{"compound": "formation of HN(CH₃)₂* and Hf* from Hf(N(CH₃)₂)* and H* on the Hf/N-terminated (100) surface of HfN", "method": "rev-vdW-DF2", "remark": "the saddle is only one stage's, and another may be higher; DFT didn't follow the whole path", "stretched Hf-N bond length in the TS geometry (bond breaking) [Å]": 2.72, "N-H bond length in the transition state (forming bond) [Å]": 1.04, "magnitude of the imaginary vibrational wavenumber at the saddle point, slab kept rigid [1/cm]": 76, "net Bader charge of the adsorbate at the transition state [e]": 0.26, "zero-point energy correction to the forward activation energy [eV]": 0.17}